First-principles data

DFT-PBEsol predicts that Co$_5$Mn$_3$ (space group Pmm2) has a V/N of 10.0 Å³ per atom. DFT-r2SCAN gives CsZnBiBr$_6$ (space group P-31c) a computed band-gap energy of 3.81 eV. DFT-HSE06 gives OsSbP (space group Pmn21) a computed E$_g$^dir of 1.656 eV. GW (G₀W₀@PBEsol) gives CuAu-ordered GaP$_{0.5}$As$_{0.5}$ (space group P-4m2) a computed E$_g$^dir of 1.802 eV. In the lab, GaP0.5As0.5 (alloy, F-43m) shows a smallest direct gap of 2.04 eV (polycrystal, 1e+17 carriers per cm³, 300 K, electroreflectance). DFT-HSE06 predicts that MoSiGe (space group P3$_2$12) (biaxially strained by +1.5% in the (11-20) plane, cell otherwise fixed) has a computed E$_g$^dir of 0.940 eV. DFT-r2SCAN predicts that IrMn$_8$ (space group I4/mmm) (remark: not the ground state; doubtful) has a bulk modulus B$_0$ of 317 GPa. mBEEF gives CeZnIn (space group P6$_3$/mmc) a mean density of states in a window of roughly ±0.2 eV centred on E$_F$ of 1.330 states/eV per atom, a spin polarization near E$_F$ of 62.62 % and a maximum local spin moment of 1.125 μ_B. PBEsol+DMFT predicts that TaNiP (space group Pnma) has a long-time d-shell moment in the paramagnet (maximum over sites) of 0.000 μ_B, a max. d-shell μ$_{inst}$ of 0.982 μ_B and a quasiparticle mass enhancement of 1.075. r²SCAN+D3(BJ) predicts that HfSnS$_2$Te$_2$ (space group P-3m1) ((0001)-plane biaxial strain: -1%) has a mean density of states in a window of roughly ±0.2 eV centred on E$_F$ of 0.179 states/eV per atom and a half-trace of the in-plane stress tensor (compression negative) of -1.299 GPa. PET-OMat-S (machine-learned potential) gives Co3Ga2Zn2 (space group R-3m) an elastic stiffness coefficient c$_{44}$ of 44.57 GPa, a Voigt-Reuss-Hill Poisson ratio ν$_{VRH}$ of 0.315, a polycrystalline longitudinal sound velocity of 5.072 km s⁻¹, a transverse sound velocity v$_t$ of the polycrystalline aggregate of 2.634 km s⁻¹ and an elastic-constant Debye temperature T$_D$ of 370.9 K. PBEsol+SOC predicts that Cr$_4$AgZnSe$_8$ (space group F-43m) has a mean density of states in a window of roughly ±0.4 eV centred on E$_F$ of 0.322 states/eV per atom, a maximum local spin moment of 2.908 μ_B and a maximum absolute local orbital moment of 0.012 μ_B. MACE-MPA-0 (machine-learned potential) gives La4Y4SnGe3C2 (space group Amm2) a V/N of 26.3 Å³ per atom. DFT-PBEsol gives Mg2Hg2BeZn3S8 (space group Pm) an absorption edge at α = 10 μm⁻¹ of 2.888 eV, an optical reflectivity at a wavelength of 589 nm of 22.11 %, a n(589 nm) of 2.754, a k at 589 nm of 0.226, a n(193 nm) of 2.543 and a k at 193 nm of 1.890. DFT-r2SCAN predicts that AgBi$_3$O$_6$ (space group P2/m) has a computed band-gap energy of 0.78 eV. DFT-PBEsol gives Mn$_4$NiAl$_5$ (space group P4/mmm) a V/N of 12.5 Å³ per atom. PET-OMat-S (machine-learned potential) predicts that SnMnS3 (space group P21/m) has a V/N of 23.3 Å³ per atom.